First-principles data

Within LAK on r2SCAN geometries, an In atom (bonded to 5 O; 3.88 Å from the defect) at an O vacancy holding two H (charge 0; as two H on metals; the missing O was bonded to 3 In and 1 Ga; nearest metals In at 1.9 Å, In at 2.1 Å, Ga at 2.4 Å, In at 2.5 Å and In at 3.9 Å) in amorphous In-Ga mixed oxide with a molar In-to-Ga ratio of 1:1 (remark: such values missed their lab check, which had only other elements; a learned potential made the glass; the sign means little, as η is near 1) is found to have a ¹¹⁵In quadrupole coupling C_Q (eQV_zz/h) of 123 MHz.